Simulation summary

| formula | symmetry | case | theory | remark | computed energy band gap [eV] | measured |
|---|---|---|---|---|---|---|
| Ga2 Se2 Te1 | I4<sub>1</sub>md, #109 | +1% uniaxial strain parallel to [001] | B3PW91 | - | 2.9 | - |
| Al2 Ga1 N5 Tl2 | I-4m2, #119 | - | revTPSS | - | 0.0 | - |
| Li3Ti3Ir3SnSi2 | Imm2 | +2.25% biaxial strain in the (100) plane | DSH | doubtful: the k-points may have missed a band edge, or a crossing of bands | 1.7 | - |
| Al9 Ni2 Ti1 | P-1, #2 | - | DFT (LDA) | - | 0.0 | - |
| Ga3 Ni2 Sr1 | P6/mmm, #191 | - | DFT (LDA) | - | 0.0 | - |
| NaCa2InBr6 | R3 | - | DFT (LDA) | - | 3.2 | - |
| As3 Be4 Na1 | P4/mmm, #123 | - | hybrid DFT (HSE06) | - | 0.8 | - |
| Al1 Ca2 O6 Ta1 | Fm-3m, #225 | - | hybrid DFT (HSE06) | - | 5.2 | - |
| hafnium silicate (HfSiO<sub>4</sub>) | I4<sub>1</sub>/amd, #141 | +0.5% uniaxial strain parallel to [001] | hybrid DFT (HSE06) | - | 7.2 | unstrained HfSiO4 (amorphous): band gap = 6.0 eV |
| CdI2-type hafnium diselenide | - | - | HSEsol | - | 1.1 | band gap = 1.13 eV (n-type) |
| Ni1 Sc1 Si1 | P-62m, #189 | - | DFT (PBEsol) | - | 0.0 | - |
| Ge4S2SeTe | C2/m | on the lattice of Sn4S2SeTe | hybrid DFT (HSE06) | - | 0.6 | - |